First-principles data

Calculations on CsCl-type LuPd [Pm-3m] (r2SCAN structure) with DFT (r2SCAN) yield a product of bulk resistivity and electron mean free path, ρ₀λ, for constant mean free path of 8.42 ×10⁻¹⁶ Ω m².
Calculations on Y2MgCu2 [P4/mbm] (r2SCAN structure) with DFT (r2SCAN) yield a ρλ along the a axis at constant λ of 12.1 ×10⁻¹⁶ Ω m², a ρλ along the c axis at constant λ of 11.2 ×10⁻¹⁶ Ω m² and a product of bulk resistivity and electron mean free path ρ_0λ (constant λ, conductivity averaged over directions) of 11.8 ×10⁻¹⁶ Ω m².
Calculations on YNi2Ge2 [I4/mmm] with hybrid DFT (HSE06) (remark: not checked against measurements; this method has a lower state, which isn't used) yield a ρλ along the a axis at constant λ of 12.6 ×10⁻¹⁶ Ω m², a ρλ along the c axis at constant λ of 8.68 ×10⁻¹⁶ Ω m² and a ρλ averaged over directions at constant λ of 10.9 ×10⁻¹⁶ Ω m².
With r2SCAN with spin–orbit coupling, we obtain for ScRh3 [Pm-3m] (r2SCAN structure) a product of bulk resistivity and electron mean free path, ρ₀λ, for constant mean free path of 7.60 ×10⁻¹⁶ Ω m².
Calculations on Au2TiAl [Fm-3m] with LAK (remark: not checked against measurements; the lattice has imaginary phonons at 295 K in one or more functionals) yield a product of bulk resistivity and electron mean free path, ρ₀λ, for constant mean free path of 13.4 ×10⁻¹⁶ Ω m².
With DFT-PBEsol, we obtain for PtBi2 [P31m] (r2SCAN structure) (remark: without dispersion, so weakly bound layers or chains may lie too far apart) a ρλ along the a axis at constant λ of 32.6 ×10⁻¹⁶ Ω m², a ρλ along the c axis at constant λ of 25.0 ×10⁻¹⁶ Ω m² and a product of bulk resistivity and electron mean free path ρ_0λ (constant λ, conductivity averaged over directions) of 29.6 ×10⁻¹⁶ Ω m².
Calculations on Pt2Al3 [P-3m1] with TASK (remark: not checked against measurements) yield a ρλ along the a axis at constant λ of 14.4 ×10⁻¹⁶ Ω m², a ρλ along the c axis at constant λ of 29.8 ×10⁻¹⁶ Ω m² and a ρλ averaged over directions at constant λ of 17.4 ×10⁻¹⁶ Ω m².
With LAK, we obtain for L12 ZrPt3 [Pm-3m] (r2SCAN structure) a product of bulk resistivity and electron mean free path, ρ₀λ, for constant mean free path of 64.3 ×10⁻¹⁶ Ω m².
With r2SCAN with spin–orbit coupling, we obtain for Heusler Rh2CuSn (remark: not checked against measurements) a product of bulk resistivity and electron mean free path, ρ₀λ, for constant mean free path of 13.6 ×10⁻¹⁶ Ω m².
Calculations on La2Pd2In [P4/mbm] (r2SCAN structure) with DFT (r2SCAN) yield a ρλ along the a axis at constant λ of 18.1 ×10⁻¹⁶ Ω m², a ρλ along the c axis at constant λ of 17.8 ×10⁻¹⁶ Ω m² and a product of bulk resistivity and electron mean free path ρ_0λ (constant λ, conductivity averaged over directions) of 18.0 ×10⁻¹⁶ Ω m².
With DFT-PBEsol, we obtain for LuPd2Si2 [I4/mmm] (remark: not checked against measurements) a ρλ along the a axis at constant λ of 14.0 ×10⁻¹⁶ Ω m², a ρλ along the c axis at constant λ of 7.34 ×10⁻¹⁶ Ω m² and a ρλ averaged over directions at constant λ of 10.8 ×10⁻¹⁶ Ω m².
Calculations on TaMoN [P4/nmm] (r2SCAN structure) with DFT-PBEsol (remark: the lattice has imaginary phonons at 295 K in one or more functionals) yield a ρλ along the a axis at constant λ of 9.23 ×10⁻¹⁶ Ω m², a ρλ along the c axis at constant λ of 75.9 ×10⁻¹⁶ Ω m² and a product of bulk resistivity and electron mean free path ρ_0λ (constant λ, conductivity averaged over directions) of 13.1 ×10⁻¹⁶ Ω m².